Calculated properties

## TiAl2 (Cmmm), Cl at a vacancy of Ti near Ti on Al's site, replacing one 4j Al atom, with the a axis shorter than b
RPBE results
remark: not checked against measurements
formation energy relative to that of off-center Cl on Al's site, at the 4j Al site: -0.05 eV